Ca2AuZn (Amm2) / DFT (r2SCAN) / density of states at the Fermi energy 0.63 per eV per atom
HfMnRh2 (P4/mmm) / DFT (r2SCAN) / theoretical band gap in the presence of spin-orbit coupling 0.00 eV